r2SCAN+rVV10 gives the reaction Si-H + H2 → Si-H + H2 of one molecule with one Si-H bond in hydrogenated amorphous silicon carbonitride (SiCN:H) with 39% H (modelled as Si36N22C28H54) (at one 1.46 Å bond picked for a low product, with the attacked Si bonded to 1 H and 3 N, and the leaving H to 1 Si) (remark: not checked against measurements; the glass is a bond-switching model) an encounter complex energy relative to the infinitely separated molecule and glass of -0.02 eV. PBE0-D3(BJ) on r2SCAN+rVV10 geometries predicts that the reaction Si-O + HBr → Si-Br + H-O of one molecule with one Si-O bond in OSG (SiCOH) with two methyl groups per three Si atoms (modeled as Si<sub>27</sub>C<sub>18</sub>O<sub>45</sub>H<sub>54</sub>) (for one representative 1.61 Å Si–O bond, attacked Si coordinated by 4 O, leaving O by 2 Si, Si–O–Si angle 145°) (remark: not checked against measurements; the glass is a bond-switching model) has an encounter complex energy relative to the infinitely separated molecule and glass of -0.45 eV.